Simulation summary

1. rhombohedral copper(III) fluoride (R-3c), +2.4% biaxial strain in the (10-10) plane, other dimensions held: HSE06 (remark: doubtful) energy relative to the unstrained cell -97.36 meV/atom, mean in-plane stress, positive in tension 0.402 GPa
2. Cu (Fm-3m), +1% uniaxial strain along [110]: EAM (force field) energy relative to the unstrained cell 0.464 meV/atom, uniaxial stress, positive in tension 1.240 GPa